First-principles data

Crystal, Symmetry, Functional, Remark, Surface energy [J/m^2]
(130) N2O4Sc5 surface, Cmcm, r²SCAN, -, 1.4
(061) GePbSnY surface, Cmcm, r²SCAN, perhaps lowered by a distortion, 0.5